Calculated properties

Na₃NbS₄ in P-43m, no. 215; GGA-PBEsol; effective mass of electrons: 2.37 m0
ZnTe in F-43m, no. 216; GGA-PBE (remark: doubtful); average ε∞: 9.065; directionally averaged long-wavelength refractive index: 3.011 [experiment: electronic permittivity = 7.3 (cubic, 300 K), refractive index = 2.8 (zincblende, at 1030 nm)]
demicheleite-(Br) (BiSBr), +2.25% axial strain along [010] at fixed cross-section; r²SCAN+D3(BJ); hole conductivity effective mass (directional harmonic mean): 0.883 m0; E_strained − E_unstrained: 2.620 meV per atom; uniaxial normal stress (compression negative): 1.424 GPa
CdHgSTe in P3m1, no. 156, +1% biaxial strain parallel to (0001); PW91 (remark: without LO-TO splitting); highest Γ-point phonon frequency: 249 cm^-1